First-principles data

GGA-PBEsol gives the (100) surface of Tm2Pd2In (space group P4/mbm) (3.8 Å film) a spin polarisation near the Fermi level of -84.87 % and a largest spin moment on one atom of 1.288 μB.